DFT results

underdense amorphous InGaZnO4 of density 5.53 g/cm³, O atom (bonded to 1 In, 1 Ga and 1 Zn at 1.90 to 2.09 Å), defect-free, quenched sample 7
functional: r²SCAN
remark: such values missed their lab check; a learned potential made the glass
quadrupole coupling C_Q of ¹⁷O: 3.98 MHz
field-gradient asymmetry η: 0.33